Simulation summary

With r²SCAN, we obtain for Be diffusion by exchange with a vacancy in HfN (space group Fm-3m, no. 225) (substitutional on the Hf site, paired with V_Hf) a Bader charge of Be (at the transition state) of 1.68 e, a magnetic moment of Be (at the transition state) of 0 μB, a relaxation volume (at the transition state) of 1.2 Å³ and a shortest Be-N distance (at the transition state) of 1.64 Å.
Calculations on the F$_\text{O}$-V$_\text{Be}$ associate in α-BeO (charge state -1) with r²SCAN yield a Bader charge of Be (mean over 3 atoms 2.1 Å from the defect's centre) of 1.73 e, a Bader charge of O (mean over 3 atoms 2.3 Å from the defect's centre) of -1.68 e, a Bader charge of Be (mean over 3 atoms 2.8 Å from the defect's centre) of 1.72 e, a Bader charge of O (mean over 2 atoms 3.1 Å from the defect's centre) of -1.72 e, a Bader charge of Be (mean over 2 atoms 3.2 Å from the defect's centre) of 1.72 e and a Bader charge of O (mean over 2 atoms 3.3 Å from the defect's centre) of -1.72 e.
With r²SCAN, we obtain for Be diffusion by exchange with a vacancy in ZrN (space group Fm-3m, no. 225) (substitutional on the N site, paired with V_N) a Bader charge of Be (at the transition state) of 0.35 e, a magnetic moment of Be (at the transition state) of 0 μB, a relaxation volume (at the transition state) of 9.6 Å³, a shortest Be-N distance (at the transition state) of 1.71 Å and a shortest Be-Zr distance (at the transition state) of 2.15 Å.
Calculations on Be$_\text{i}$ in CoSi$_{2}$ (space group Fm-3m, no. 225) with r²SCAN yield a Bader charge of Be of 1.66 e, a magnetic moment of Be of 0 μB, a relaxation volume of 2.7 Å³, a shortest Be-Si distance of 2.40 Å and a shortest Be-Co distance of 2.59 Å.
With r²SCAN, we obtain for Be diffusion by exchange with a vacancy in OsAl (space group Pm-3m, no. 221) (substitutional on the Al site, paired with V_Al) a Bader charge of Be (at the transition state) of 1.58 e, a magnetic moment of Be (at the transition state) of 0 μB, a relaxation volume (at the transition state) of -2.8 Å³, a shortest Be-Os distance (at the transition state) of 2.43 Å and a shortest Be-Al distance (at the transition state) of 2.78 Å.
Calculations on Be$_\text{N}$ in Ta$_{4}$N$_{3}$ (space group I4/mmm, no. 139) (rocksalt superstructure with ordered vacancies, minimum over the inequivalent sites) with r²SCAN yield a Bader charge of Be of 0.16 e, a magnetic moment of Be of 0 μB, a relaxation volume of 5.4 Å³ and a shortest Be-Ta distance of 2.22 Å.